With r2SCAN with semicore states, we obtain for a Ga atom (bonded to 5 O at 1.87 to 1.99 Å) in amorphous form of Ga2O3 (sample 5, generated by quenching, no defect introduced) (remark: such values missed their lab check; a learned potential made the glass) a nuclear quadrupole coupling constant C_Q of ⁷¹Ga of -8.2 MHz.
With HSE06 on r2SCAN geometries, we obtain for a Ga atom (bonded to 4 O; 3.83 Å from the defect) at an O vacancy (charge 0; the missing O was bonded to 3 In and 1 Ga; nearest metals In at 1.7 Å, Ga at 2.1 Å, In at 2.3 Å, In at 2.4 Å and Ga at 3.0 Å) in amorphous indium gallium oxide with an atomic In:Ga ratio of 1:2 (remark: such values missed their lab check; a learned potential made the glass) a nuclear quadrupole coupling constant C_Q of ⁷¹Ga of -22.1 MHz.
Calculations on a Ga atom (neighbours O at 1.82, 1.83 and 1.84 Å; H at 1.64 Å; nearest metal In at 2.97 Å; 1.64 Å from the defect) at an O vacancy holding one H (charge -1; as H on metal; the missing O was bonded to 1 In and 3 Ga; nearest metals In at 1.5 Å, Ga at 1.7 Å, Ga at 2.1 Å, Ga at 2.7 Å and Ga at 3.0 Å) in amorphous indium gallium oxide with an atomic In:Ga ratio of 1:1 with HSE06 on r2SCAN geometries (remark: such values missed their lab check; a learned potential made the glass; metals trap two of the electrons, and in HSE06 such forms are almost never as stable as charge +1; includes a lasting rearrangement of the glass) yield a nuclear quadrupole coupling constant C_Q of ⁷¹Ga of 30.9 MHz and a quadrupolar asymmetry parameter η_Q of 0.39.
With r2SCAN, we obtain for a Ga atom (bonded to 5 O; 3.91 Å from the defect) at an O vacancy with one H 3.9 Å away (charge +1; as H on metal; the missing O was bonded to 3 Ga; the metals nearest to the vacant site are Ga at 1.8 Å, Ga at 2.1 Å, Ga at 2.4 Å, Ga at 2.9 Å and Ga at 3.2 Å) in amorphous gallium zinc oxide with an atomic Ga:Zn ratio of 5:1 (remark: such values missed their lab check; a learned potential made the glass; the sign means little, as η is near 1) a nuclear quadrupole coupling constant C_Q of ⁷¹Ga of -19.5 MHz and a quadrupolar asymmetry parameter η_Q of 0.93.